{"formula": "Tl2Ba2CuO6", "sg": "Cmce", "case": "-0.8% biaxial strain in the (001) plane", "xc": "DFT-PBE", "longest Tl bond length in the first coordination shell [Å]": 2.083}